First-principles data

Compound; Space group; Case; Theory; Result
CoAgAl3; P3m1; Fe substituting for Al (9-fold site), 1 in 27; optB86b-vdW; "density of states within about 0.4 eV of the Fermi level 0.347 states/eV per atom; spin polarisation near the Fermi level -7.93 %; net spin moment of the cell 3.639 μB; largest spin moment on one atom 2.733 μB"
Ni₄CaO₈; R-3m; substitutional antimony impurity at the nickel site (SbNi) (site 2 of 2), on 1 of 8 sublattice sites; BEEF-vdW; "density of states within about 0.4 eV of the Fermi level 0.454 states/eV per atom; spin polarisation near the Fermi level 29.70 %; net spin moment of the cell 4.871 μB; largest spin moment on one atom 1.510 μB"
Sn₅Ag; Fmmm; -; r2SCAN meta-GGA; density of states within about 0.4 eV of the Fermi level 0.427 states/eV per atom
GeSiC₃; Cm; substitutional boron impurity at the carbon site (BC) (site 6 of 6), on 1 of 18 sublattice sites; HSE06 hybrid DFT; density of states within about 0.4 eV of the Fermi level 0.057 states/eV per atom
TiNi2ZnAl4; C2/m; Mn substituting for Ti, 1 in 4; HSE06 hybrid DFT; "density of states within about 0.4 eV of the Fermi level 0.273 states/eV per atom; spin polarisation near the Fermi level 5.07 %; net spin moment of the cell 1.577 μB; largest spin moment on one atom 3.727 μB"
Al₅NiRu₄; P4/mmm; substitutional iron impurity at the nickel site (FeNi), on 1 of 4 sublattice sites; r2SCAN meta-GGA; "density of states within about 0.4 eV of the Fermi level 0.585 states/eV per atom; spin polarisation near the Fermi level -0.21 %; largest spin moment on one atom 2.642 μB"
HfZr4C5; C2/m; -; r2SCAN+SOC; density of states within about 0.4 eV of the Fermi level 0.135 states/eV per atom
Al₃RhHf₂; R-3m; substitutional nickel impurity at the rhodium site (NiRh), on 1 of 4 sublattice sites; WC; density of states within about 0.4 eV of the Fermi level 0.773 states/eV per atom
MoV₂TiN₄; P3m1; substitutional tungsten impurity at the molybdenum site (W_Mo), on 1 of 4 sublattice sites; r2SCAN+SOC; density of states within about 0.4 eV of the Fermi level 0.398 states/eV per atom
TiNiSi4; C2/m; neutral Si-on-Ni antisite, 36-atom cell; r2SCAN meta-GGA; density of states within about 0.4 eV of the Fermi level 0.385 states/eV per atom
Ni₂CeAs₂; P4/nmm; -; r2SCAN meta-GGA; density of states within about 0.4 eV of the Fermi level 1.868 states/eV per atom
Hf2IrAl3; R-3m; -; OFR2; density of states within about 0.4 eV of the Fermi level 0.633 states/eV per atom
Zn₃Rh₂Y; P6/mmm; -; WC; density of states within about 0.4 eV of the Fermi level 0.641 states/eV per atom
Ru₅VTa₂; Pbam; substitutional hafnium impurity at the vanadium site (Hf_V), on 1 of 4 sublattice sites; HSE06 hybrid DFT; density of states within about 0.4 eV of the Fermi level 0.334 states/eV per atom
NiBaSi₂; P2₁/m; -; HSE06 hybrid DFT; density of states within about 0.4 eV of the Fermi level 0.417 states/eV per atom
CuRhZrSi₂; F222; -; AM05; density of states within about 0.4 eV of the Fermi level 0.491 states/eV per atom